| Compound | Space group | Method | Result |
|---|---|---|---|
| RbNiU2S4 | Cmcm, No. 63 | r2SCAN meta-GGA | number of 4p electrons per rubidium atom in filled states 6.0; DOS-weighted average of E − EF over occupied Rb 4p states -11.70 eV; number of 3d electrons per nickel atom in filled states 8.9; DOS-weighted average of E − EF over occupied Ni 3d states -1.49 eV; number of 6d electrons per uranium atom in filled states 2.4; number of 5f electrons per uranium atom in filled states 3.0 |
| YIn2Sn | I-4m2, No. 119 | r2SCAN meta-GGA | number of 4d electrons per yttrium atom in filled states 2.4; DOS-weighted average of E − EF over occupied Y 4d states -2.04 eV; number of 5s electrons per indium atom in filled states 1.2; DOS-weighted average of E − EF over occupied In 5s states -5.18 eV; number of 5p electrons per indium atom in filled states 1.9; DOS-weighted average of E − EF over occupied In 5p states -3.14 eV |
| Zr6RhGa2 | P-62m, No. 189 | r2SCAN meta-GGA | number of 4p electrons per gallium atom in filled states 2.4; DOS-weighted average of E − EF over occupied Ga 4p states -2.00 eV |
| Cu3MoCl9 | Cc, No. 9 | r2SCAN+rVV10 | number of 3d electrons per copper atom in filled states 9.5; DOS-weighted average of E − EF over occupied Cu 3d states -1.78 eV; number of 4d electrons per molybdenum atom in filled states 4.6; number of 3p electrons per chlorine atom in filled states 5.4; DOS-weighted average of E − EF over occupied Cl 3p states -3.40 eV |
| RbVO(P2O7) | P21/c, No. 14 | r2SCAN meta-GGA | number of 2p electrons per oxygen atom in filled states 4.9; occupied O 2p band centre relative to the VBM -2.81 eV |
| Tl2PbOsO6 | R-3 | r2SCAN meta-GGA | number of 6s electrons per thallium atom in filled states 1.7; occupied Tl 6s band centre relative to the VBM -3.52 eV; number of 6p electrons per thallium atom in filled states 0.6; occupied Tl 6p band centre relative to the VBM -3.74 eV; number of 6s electrons per lead atom in filled states 1.8; occupied Pb 6s band centre relative to the VBM -6.02 eV |
| CsPbAlTe3 | Cmcm, No. 63 | r2SCAN+rVV10 | number of 5p electrons per cesium atom in filled states 6.0; occupied Cs 5p band centre relative to the VBM -8.83 eV; number of 6s electrons per lead atom in filled states 2.0; occupied Pb 6s band centre relative to the VBM -7.23 eV; number of 6p electrons per lead atom in filled states 1.8; number of 3p electrons per aluminum atom in filled states 1.8 |
| LaCu4Al | Cmmm, No. 65 | r2SCAN meta-GGA | number of 3p electrons per aluminum atom in filled states 2.7; DOS-weighted average of E − EF over occupied Al 3p states -3.03 eV |
| C7H6Cu2I2N2 | P21/c, No. 14 | r2SCAN+rVV10 | number of 3d electrons per copper atom in filled states 9.8; occupied Cu 3d band centre relative to the VBM -1.50 eV; number of 2p electrons per carbon atom in filled states 2.6; occupied C 2p band centre relative to the VBM -5.65 eV; number of 2p electrons per nitrogen atom in filled states 3.5; occupied N 2p band centre relative to the VBM -6.41 eV |
| CaBiFeO5 | P21/c, No. 14 | r2SCAN+U | number of 6s electrons per bismuth atom in filled states 1.0; occupied Bi 6s band centre relative to the VBM -9.04 eV; number of 6p electrons per bismuth atom in filled states 1.1; occupied Bi 6p band centre relative to the VBM -4.12 eV; number of 3d electrons per iron atom in filled states 5.7; occupied Fe 3d band centre relative to the VBM -5.36 eV |
| Mg2Pd8Se | Immm, No. 71 | r2SCAN meta-GGA | number of 4d electrons per palladium atom in filled states 9.4; DOS-weighted average of E − EF over occupied Pd 4d states -2.63 eV; number of 4p electrons per selenium atom in filled states 4.2; DOS-weighted average of E − EF over occupied Se 4p states -5.69 eV |
| ScAlV2O6 | P1, No. 1 | r2SCAN+U | number of 3d electrons per scandium atom in filled states 1.2; occupied Sc 3d band centre relative to the VBM -4.77 eV; number of 3p electrons per aluminum atom in filled states 0.6; occupied Al 3p band centre relative to the VBM -5.80 eV; number of 3d electrons per vanadium atom in filled states 3.1; occupied V 3d band centre relative to the VBM -2.47 eV |
| Ba2PdPtCu6 | R-3m | r2SCAN meta-GGA | number of 3d electrons per copper atom in filled states 9.8; DOS-weighted average of E − EF over occupied Cu 3d states -2.46 eV |
| LaNiCu2Ga | Imm2, No. 44 | r2SCAN meta-GGA | number of 3d electrons per copper atom in filled states 9.7; DOS-weighted average of E − EF over occupied Cu 3d states -3.18 eV; number of 4s electrons per gallium atom in filled states 1.3; DOS-weighted average of E − EF over occupied Ga 4s states -6.56 eV; number of 4p electrons per gallium atom in filled states 2.5; DOS-weighted average of E − EF over occupied Ga 4p states -2.96 eV |
| LaAm3N4 | Cmmm, No. 65 | r2SCAN meta-GGA | number of 5f electrons per americium atom in filled states 6.3; DOS-weighted average of E − EF over occupied Am 5f states -0.78 eV; number of 2p electrons per nitrogen atom in filled states 3.9; DOS-weighted average of E − EF over occupied N 2p states -2.54 eV |
| K2CoPt2S4 | C2/m, No. 12 | r2SCAN meta-GGA | number of 3p electrons per potassium atom in filled states 6.0; occupied K 3p band centre relative to the VBM -14.79 eV; number of 3d electrons per cobalt atom in filled states 7.7; occupied Co 3d band centre relative to the VBM -1.82 eV; number of 5d electrons per platinum atom in filled states 8.7; occupied Pt 5d band centre relative to the VBM -3.42 eV |